Q: What does rev-vdW-DF2 give for SiCl₂OC(CH₃)(CHC(CH₃)(O))* → SiClOC(CH₃)(CHC(CH₃)(O))* + Cl* on the Si-terminated PtSi(011) surface (b < a < c) (remark: the barrier may be far too high, as the path may not begin at the reactant's lowest pose)?
A: The r(Si···Cl) of the scissile bond in the transition structure is 2.88 Å, the TS imaginary mode frequency with a frozen slab (absolute value) is 60 1/cm, the net adsorbate charge at the transition state from Bader analysis is -1.52 e and the ZPE correction to Ea,fwd is -0.02 eV.